First-principles data

Calculations on diffusion of interstitial P in palladium [Fm-3m, No. 225] (rate-limiting transition state for 3D diffusion, P adjacent to 6 Pd) with r2SCAN meta-GGA (remark: run without spin, though r2SCAN would give the crystal moments) yield a shortest P-Pd distance of 2.06 Å, a distance of P from the nearest ideal Pd site of 1.38 Å and a length of P's hop of 2.77 Å.